{"formula": "In2Hf2Nb2N3(0001) surface", "sg": "R-3m, #166", "xc": "PET-MAD (on structures that it relaxed, not DFT)", "dissociative adsorption barrier of gas-phase H2 (MLIP, on MLIP-relaxed structures) [eV]": 0.81, "H2 dissociation barrier from the adsorbed state, with energies and relaxed structures from a machine-learned interatomic potential [eV]": 0.89}
{"formula": "YZrSb(001) surface", "sg": "I4/mmm, #139", "xc": "PET-MAD (on structures that it relaxed, not DFT)", "dissociative adsorption barrier of gas-phase H2 (MLIP, on MLIP-relaxed structures) [eV]": 0.76}
{"formula": "V3Zn2Ga2Al5(113) surface", "sg": "P4/mmm, #123", "xc": "PET-MAD (on structures that it relaxed, not DFT)", "dissociative adsorption barrier of gas-phase H2 (MLIP, on MLIP-relaxed structures) [eV]": 0.00, "H2 dissociation barrier from the adsorbed state, with energies and relaxed structures from a machine-learned interatomic potential [eV]": 0.20}
{"formula": "ZrBeSi", "sg": "P63/mmc", "case": "(10-12) surface", "xc": "PET-MAD (on structures that it relaxed, not DFT)", "dissociative adsorption barrier of gas-phase H2 (MLIP, on MLIP-relaxed structures) [eV]": 0.00, "H2 dissociation barrier from the adsorbed state, with energies and relaxed structures from a machine-learned interatomic potential [eV]": 0.12}
{"formula": "Mg5Ni2Si4(100) surface", "sg": "C2/m, #12", "xc": "PET-MAD (on structures that it relaxed, not DFT)", "dissociative adsorption barrier of gas-phase H2 (MLIP, on MLIP-relaxed structures) [eV]": 0.28}
{"formula": "Y3Cu4Si4(121) surface", "sg": "Immm, #71", "xc": "PET-MAD (on structures that it relaxed, not DFT)", "dissociative adsorption barrier of gas-phase H2 (MLIP, on MLIP-relaxed structures) [eV]": 0.22, "H2 dissociation barrier from the adsorbed state, with energies and relaxed structures from a machine-learned interatomic potential [eV]": 0.35}
{"formula": "Hf2Ge3Sb(001) surface", "sg": "Cmcm, #63", "xc": "PET-MAD, on structures that it relaxed and DFT didn't", "remark": "on (001), with the saddle 0.01 eV below the gas", "dissociative adsorption barrier of gas-phase H2 (MLIP, on MLIP-relaxed structures) [eV]": 0.00}
{"formula": "LaNiGeSi(110) surface", "sg": "Cmcm, #63", "xc": "PET-MAD (on structures that it relaxed, not DFT)", "dissociative adsorption barrier of gas-phase H2 (MLIP, on MLIP-relaxed structures) [eV]": 0.00, "H2 dissociation barrier from the adsorbed state, with energies and relaxed structures from a machine-learned interatomic potential [eV]": 0.06}